According to SevenNet-0 (machine-learned potential), the (11-20) surface plane of Cd3MgSe2Te2 [No. 156] (film thickness 9.0 Å) has a γ_surf of 0.19 J m-2. According to DFT-PBE, the (11-20) surface of In2PSb [P3m1] (6.7 Å film) has a γ_surf of 0.35 J m-2. According to RPBE+D3, the (100) surface plane of Au9HgSn2 [No. 5] (film thickness 13.2 Å) (remark: doubtful: it includes the strain energy of another functional's geometry) has a γ_surf of 1.19 J m-2. According to SevenNet-0 (machine-learned potential), the (100) surface plane of CsO2Rb [No. 44] (film thickness 4.2 Å) has a γ_surf of 0.22 J m-2. According to optB88-vdW, the (11-20) surface plane of AuCuLi4Sb2 [No. 160] (film thickness 11.3 Å) (remark: doubtful: it includes the strain energy of another functional's geometry) has a γ_surf of 0.57 J m-2. According to rev-vdW-DF2, the (11-20) surface of CdZn4Se5 [R3m] (4.1 Å film) (remark: doubtful: it includes the strain energy of another functional's geometry) has a γ_surf of 0.36 J m-2. At the WC level, the (0001) surface plane of α-quartz GeO2 [No. 154] (film thickness 9.5 Å) (remark: doubtful: it includes the strain energy of another functional's geometry) shows a γ_surf of 0.63 J m-2. According to PET-MAD-S 1.6 (machine-learned potential), the (100) surface of ε-Ag3Sn [Pmmn] (4.8 Å film) has a γ_surf of 0.68 J m-2. According to PET-OMat-S (machine-learned potential), the (11-20) surface of Hf3ZrN4 [R-3m] (8.0 Å film) has a γ_surf of 2.19 J m-2. According to DFT-PBEsol, the (10-10) surface of CsC8 [P6/mmm] (17.2 Å film) has a γ_surf of 2.60 J m-2. At the DFT-r2SCAN level, the (100) surface of RuPdGe2 [P21] (9.7 Å film) (remark: doubtful: it includes the strain energy of another functional's geometry) shows a γ_surf of 0.93 J m-2. At the PET-OMat-S (machine-learned potential) level, the (010) surface of BiInS3 [P21/m] (3.9 Å film) shows a γ_surf of 0.17 J m-2. According to PET-OMat-S (machine-learned potential), the (110) surface of TiPdZn2 [P4/mmm] (6.4 Å film) has a γ_surf of 1.29 J m-2. According to PET-OMAD-S (machine-learned potential), the (11-20) surface of ZrWN2 [P-6m2] (3.7 Å film) has a γ_surf of 1.37 J m-2. At the DFT-PBE level, the (001) surface plane of rock salt CNb (film thickness 4.5 Å) shows a γ_surf of 1.54 J m-2. As measured, CNb (Fm-3m) has a mean surface energy of 2.35 J/m². At the PBE+D3(BJ) level, the (11-20) surface of InGaN2 [P3m1] (5.0 Å film) (remark: doubtful: it includes the strain energy of another functional's geometry) shows a γ_surf of 1.69 J m-2. According to SevenNet-0 (machine-learned potential), the (110) surface plane of Be3O4Zn [No. 38] (film thickness 5.1 Å) has a γ_surf of 0.99 J m-2. At the DFT (LDA) level, the (010) surface of Ti2Ni2GeSi [P21/m] (3.7 Å film) (remark: doubtful: it includes the strain energy of another functional's geometry) shows a γ_surf of 2.53 J m-2. According to DFT (LDA), the (100) surface plane of GeSiW [No. 107] (film thickness 8.2 Å) (remark: doubtful: it includes the strain energy of another functional's geometry) has a γ_surf of 2.60 J m-2. According to DFT-r2SCAN, the (100) surface of ZrTiSn2 [Pmn21] (6.3 Å film) (remark: doubtful: it includes the strain energy of another functional's geometry) has a γ_surf of 1.16 J m-2. According to DFT-PBEsol, the (110) surface plane of bcc Ta (film thickness 7.0 Å) has a γ_surf of 2.60 J m-2. In the lab, Ta (bcc, Im-3m) shows a mean surface energy of 2.9 J/m² (best value, extrapolated to 0 K). According to PBE+D4, the (100) surface plane of AsGa2InP2 [No. 44] (film thickness 4.0 Å) (remark: doubtful: it includes the strain energy of another functional's geometry) has a γ_surf of 0.71 J m-2. According to PET-OMAD-S (machine-learned potential), the (10-10) surface plane of GaHfRh [No. 189] (film thickness 6.3 Å) has a γ_surf of 2.02 J m-2. At the DFT-r2SCAN level, the (10-10) surface plane of Au2CuSn3 [No. 164] (film thickness 11.1 Å) (remark: doubtful: it includes the strain energy of another functional's geometry) shows a γ_surf of 0.73 J m-2. According to DFT (LDA), the (11-20) surface of Pb5S4Se [R-3m] (4.2 Å film) (remark: doubtful: it includes the strain energy of another functional's geometry) has a γ_surf of 0.43 J m-2. According to SevenNet-l3i5 (machine-learned potential), the (11-20) surface plane of InN3ScY [No. 156] (film thickness 10.1 Å) has a γ_surf of 1.74 J m-2. According to PET-OMat-S (machine-learned potential), the (100) surface of VCoSi [Pnma] (5.9 Å film) has a γ_surf of 3.03 J m-2. According to DFT-PBE, the (001) surface plane of K2NiF4-type CrO4Sr2 (film thickness 12.5 Å) (remark: doubtful: it includes the strain energy of another functional's geometry) has a γ_surf of 0.62 J m-2. According to DFT (LDA), the (101) surface plane of Mg2Ni [No. 140] (film thickness 5.9 Å) has a γ_surf of 1.25 J m-2. At the r2SCAN+rVV10 level, the (010) surface plane of GeSiTh2 [No. 26] (film thickness 17.6 Å) shows a γ_surf of 1.71 J m-2. At the PET-OMat-S (machine-learned potential) level, the (11-20) surface plane of SeSn5Te4 [No. 166] (film thickness 6.6 Å) shows a γ_surf of 0.39 J m-2. At the PET-OMAD-S (machine-learned potential) level, the (010) surface plane of Al2As3GaIn3P3 [No. 8] (film thickness 6.1 Å) shows a γ_surf of 0.77 J m-2.